First-principles data

At the transition-state theory on rev-vdW-DF2//r2SCAN+rVV10 level, H2 adsorbed on a full inhibitor layer of pivalic acid (bound by tBuCOOH → C5H9O2* + ½ H2; 3.8 per nm²) on pristine Ru(0001) (A = 1.57 nm², P = 10 Pa) (remark: r2SCAN+rVV10 missed its lab check on layers' densities and losses; a bond of the adsorbed molecule is much longer than in the gas) shows a log10 of the equilibrium fractional coverage of the molecular (non-dissociated) precursor state at 250 °C, ignoring its reactions of -5.8. At the transition-state theory on optB88-vdW//r2SCAN+rVV10 level, tetrakis(dimethylamido)hafnium adsorbed on a full inhibitor layer of phenol (bound by phenol → C6H5O* + ½ H2; 2.7 per nm²) on bare W(110) (1.48 nm² cell, gas at 10 Pa) (remark: not checked against measurements; with estimated vibrations) shows a log10 of the equilibrium fractional coverage of the molecular (non-dissociated) precursor state at 250 °C, ignoring its reactions of -4.7. According to transition-state theory on rev-vdW-DF2//r2SCAN+rVV10, MoCl5 adsorbed on a full inhibitor layer of butanethiol (bound by BuSH → C4H9S* + H*; 4.4 per nm²) on bare Pnma-NiSi(010) (b < a, c) (A = 1.13 nm², P = 10 Pa) (remark: not checked against measurements; each molecule is taken to wait as the bound ion; the adsorbed precursor is ionized, so this holds only at about one per cell; the slab has a lower form; with estimated vibrations) has a log10 of the equilibrium fractional coverage of the molecular (non-dissociated) precursor state at 400 °C, ignoring its reactions of -4.1. At the transition-state theory on optB88-vdW//r2SCAN+rVV10 level, H2 adsorbed on Si(100)-(2×1), with one H on each dimer atom, carrying the product of Ru(PhEt)(Et-chd) → Ru(PhEt)* + Et-chd (1.18 nm² cell, gas at 10 Pa) (remark: not checked against measurements; the precursor's own reaction is doubtful) shows a log10 of the equilibrium fractional coverage of the molecular (non-dissociated) precursor state at 250 °C, ignoring its reactions of -7.1. According to transition-state theory on rev-vdW-DF2//r2SCAN+rVV10, bis(ethylcyclopentadienyl)ruthenium adsorbed on a full inhibitor layer of phenylphosphonic acid (bound by PhPO3H2 + OH* → PC6H6O3* + H2O; 3.4 per nm²) on amorphous SiO2 with 4.1×10¹⁴ OH/cm² (A = 1.45 nm², P = 10 Pa) (remark: not checked against measurements; one patch of a glass that a learned potential made; the slab has a lower form; with estimated vibrations) has a log10 of the equilibrium fractional coverage of the molecular (non-dissociated) precursor state at 250 °C, ignoring its reactions of -9.3. According to transition-state theory on r2SCAN+rVV10, MoO2Cl2 adsorbed on a full inhibitor layer of (dimethylamino)dimethyl(3,3,3-trifluoropropyl)silane (bound by SiMe2(C2H4CF3)(NMe2) → SiC7H15NF3* + ½ H2; 2.0 per nm²) on pristine Mo(110) (A = 1.54 nm², P = 10 Pa) (remark: not checked against measurements; the adsorbed precursor is ionized, so this holds only at about one per cell; with estimated vibrations) has a log10 of the equilibrium fractional coverage of the molecular (non-dissociated) precursor state at 400 °C, ignoring its reactions of -7.0. At the transition-state theory on rev-vdW-DF2//r2SCAN+rVV10 level, HfCl4 adsorbed on a full inhibitor layer of (dimethylamino)trimethylsilane (bound by SiMe3(NMe2) + H* → SiC3H9* + C2H7N; 2.8 per nm²), less one molecule per cell, on (0001) facet of wurtzite-type ZnO bearing 5.6 bridging hydroxyl (OH) groups per square nanometer (A = 1.44 nm², P = 10 Pa) (remark: not checked against measurements; the polar slab has an unscreened field; with estimated vibrations) shows a log10 of the equilibrium fractional coverage of the molecular (non-dissociated) precursor state at 250 °C, ignoring its reactions of 0.0. According to transition-state theory on r2SCAN+rVV10, (cyclopentadienyl)tris(dimethylamido)hafnium adsorbed on a full inhibitor layer of butyltrihydroxysilane (bound by Si(nBu)(OH)3 → SiC4H11O3* + ½ H2; 5.4 per nm²), less one molecule per cell, on bare Cu(111) (1.48 nm² cell, gas at 10 Pa) (remark: not checked against measurements; the reference layer relaxed to a lower form; with estimated vibrations) has a log10 of the equilibrium fractional coverage of the molecular (non-dissociated) precursor state at 250 °C, ignoring its reactions of -10.5. According to transition-state theory on HSE06-D3(BJ)//r2SCAN+rVV10, tricarbonyl(trimethylenemethane)ruthenium adsorbed on a full inhibitor layer of aniline (bound by aniline + OH* → C6H6N* + H2O; 4.3 per nm²), less one molecule per cell, on amorphous InGaZnO4 with 6.9×10¹⁴ OH/cm² (A = 1.16 nm², P = 10 Pa) (remark: not checked against measurements; one patch of a glass that a learned potential made; the slab has a lower form; with estimated vibrations) has a log10 of the equilibrium fractional coverage of the molecular (non-dissociated) precursor state at 250 °C, ignoring its reactions of -7.6. At the transition-state theory on r2SCAN+rVV10 level, MoO2Cl2 adsorbed on a full inhibitor layer of bis(dimethylamino)dimethylsilane (bound by SiMe2(NMe2)2 → SiC4H12N* + C2H6N*; 1.3 per nm²) on bare cubic TaN(100), distorted (1.54 nm² cell, gas at 10 Pa) (remark: not checked against measurements; its electronic state is in doubt; the ideal slab's distortion is peculiar to this cell; with estimated vibrations) shows a log10 of the equilibrium fractional coverage of the molecular (non-dissociated) precursor state at 400 °C, ignoring its reactions of 0.0. According to transition-state theory on r2SCAN+rVV10, (1,3-cyclohexadiene)(p-cymene)ruthenium adsorbed on hydroxylated monoclinic ZrO2(-111), with 4.5 bridging OH per nm² (1.33 nm² cell, gas at 10 Pa) (remark: not checked against measurements) has a log10 of the equilibrium fractional coverage of the molecular (non-dissociated) precursor state at 250 °C, ignoring its reactions of -4.2. According to transition-state theory on rev-vdW-DF2//r2SCAN+rVV10, MoOCl4 adsorbed on amorphous HfO2 with 6.7×10¹⁴ OH/cm² (A = 1.19 nm², P = 10 Pa) (remark: not checked against measurements; includes a rearrangement of the surface; one patch of a glass that a learned potential made) has a log10 of the equilibrium fractional coverage of the molecular (non-dissociated) precursor state at 250 °C, ignoring its reactions of 0.0. At the transition-state theory on rev-vdW-DF2//r2SCAN+rVV10 level, tricarbonyl(trimethylenemethane)ruthenium adsorbed on Si-H/NH-terminated β-Si3N4(0001) (6.0 and 6.0 nm⁻², respectively) (A = 1.50 nm², P = 10 Pa) (remark: not checked against measurements) shows a log10 of the equilibrium fractional coverage of the molecular (non-dissociated) precursor state at 250 °C, ignoring its reactions of -9.4. At the transition-state theory on optB88-vdW//r2SCAN+rVV10 level, HfCl4 adsorbed on a full inhibitor layer of butylphosphonic acid (bound by BuPO3H2 + OH* → PC4H10O3* + H2O; 1.4 per nm²) on amorphous WO3 slab with a surface OH density of 4.1 per nm², modeling the native oxide on tungsten (A = 1.46 nm², P = 10 Pa) (remark: not checked against measurements; one patch of a glass that a learned potential made; the adsorbed precursor has a lower state, perhaps behind a barrier; with estimated vibrations) shows a log10 of the equilibrium fractional coverage of the molecular (non-dissociated) precursor state at 250 °C, ignoring its reactions of -2.1. At the transition-state theory on rev-vdW-DF2//r2SCAN+rVV10 level, MoCl5 adsorbed on a full inhibitor layer of iodoethane (bound by EtI → C2H5* + I*; 1.7 per nm²), less one molecule per cell, on pristine TiN(100) (A = 1.78 nm², P = 10 Pa) (remark: not checked against measurements; its electronic state is in doubt; the inhibitors move aside, over an unknown barrier; with estimated vibrations) shows a log10 of the equilibrium fractional coverage of the molecular (non-dissociated) precursor state at 400 °C, ignoring its reactions of 0.0. At the transition-state theory on optB88-vdW//r2SCAN+rVV10 level, MoO2Cl2 adsorbed on a full inhibitor layer of butanal (bound by butanal → C4H7O* + ½ H2; 6.1 per nm²), less one molecule per cell, on bare Co(0001) (1.47 nm² cell, gas at 10 Pa) (remark: not checked against measurements; it binds more strongly between the inhibitors; the reference layer relaxed to a lower form; with estimated vibrations) shows a log10 of the equilibrium fractional coverage of the molecular (non-dissociated) precursor state at 400 °C, ignoring its reactions of -9.5. At the transition-state theory on rev-vdW-DF2//r2SCAN+rVV10 level, H2 adsorbed on a full inhibitor layer of butanethiol (bound by BuSH → C4H9S* + ½ H2; 5.4 per nm²) on pristine Pt(111) (A = 1.67 nm², P = 10 Pa) (remark: r2SCAN+rVV10 missed its lab check on layers' densities and losses; the reference surface relaxed to a lower form) shows a log10 of the equilibrium fractional coverage of the molecular (non-dissociated) precursor state at 250 °C, ignoring its reactions of -6.1. At the transition-state theory on optB88-vdW//r2SCAN+rVV10 level, HfCl4 adsorbed on Si0.5Ge0.5(100), with OH on each dimer's Si and H on its Ge, on alternate sides of the row (1.22 nm² cell, gas at 10 Pa) (remark: not checked against measurements; one random arrangement of the alloy) shows a log10 of the equilibrium fractional coverage of the molecular (non-dissociated) precursor state at 250 °C, ignoring its reactions of -2.4. At the transition-state theory on optB88-vdW//r2SCAN+rVV10 level, tricarbonyl(trimethylenemethane)ruthenium adsorbed on a full inhibitor layer of aniline (bound by aniline → C6H6N* + ½ H2; 3.0 per nm²) on bare Rh(111) (0.99 nm² cell, gas at 10 Pa) (remark: not checked against measurements; its electronic state is in doubt; r2SCAN+rVV10's magnetism here may be an artefact; with estimated vibrations) shows a log10 of the equilibrium fractional coverage of the molecular (non-dissociated) precursor state at 250 °C, ignoring its reactions of -5.7. At the transition-state theory on HSE06-D3(BJ)//r2SCAN+rVV10 level, RuO4 adsorbed on hydrogen-terminated 4H-SiC(0001) surface with one H bonded to each topmost Si (A = 0.98 nm², P = 10 Pa) (remark: not checked against measurements; on the hexagonally stacked one of this polytype's two terraces) shows a log10 of the equilibrium fractional coverage of the molecular (non-dissociated) precursor state at 250 °C, ignoring its reactions of -7.8. At the transition-state theory on r2SCAN+rVV10 level, H2 adsorbed on Cu2O(100) with 5.6 bridging OH per nm² (a model of copper's native oxide), carrying the product of MoCp2H2 → MoH(C5H5)2* + H* (A = 1.43 nm², P = 10 Pa) (remark: not checked against measurements) shows a log10 of the equilibrium fractional coverage of the molecular (non-dissociated) precursor state at 250 °C, ignoring its reactions of -7.1. At the transition-state theory on optB88-vdW//r2SCAN+rVV10 level, MoO2Cl2 adsorbed on a full inhibitor layer of butanethiol (bound by BuSH + OH* → C4H9S* + H2O; 5.7 per nm²), less one molecule per cell, on native cobalt oxide, modelled as wurtzite CoO(0001) with 5.7 bridging OH/nm² (A = 1.40 nm², P = 10 Pa) (remark: not checked against measurements; it binds more strongly between the inhibitors; rates may be too high at low temperature; this method nearly closes the oxide's gap; with estimated vibrations) shows a log10 of the equilibrium fractional coverage of the molecular (non-dissociated) precursor state at 400 °C, ignoring its reactions of -8.3. At the transition-state theory on optB88-vdW//r2SCAN+rVV10 level, H2 adsorbed on a full inhibitor layer of butyl(dimethylamino)dimethylsilane (bound by SiMe2(nBu)(NMe2) + H* → SiC6H15* + C2H7N; 2.7 per nm²) on amorphous Al2O3 with 7.2×10¹⁴ OH/cm² (A = 1.11 nm², P = 10 Pa) (remark: r2SCAN+rVV10 missed its lab check on layers' densities and losses; one patch of a glass that a learned potential made; the slab has a lower form) shows a log10 of the equilibrium fractional coverage of the molecular (non-dissociated) precursor state at 250 °C, ignoring its reactions of -9.1. According to transition-state theory on rev-vdW-DF2//r2SCAN+rVV10, tetrakis(dimethylamido)hafnium adsorbed on a full inhibitor layer of butanethiol (bound by BuSH → C4H9S* + H*; 2.5 per nm²), less one molecule per cell, on pristine TiC(100) (A = 1.21 nm², P = 10 Pa) (remark: not checked against measurements; crowded by its periodic images; with estimated vibrations) has a log10 of the equilibrium fractional coverage of the molecular (non-dissociated) precursor state at 250 °C, ignoring its reactions of -1.6.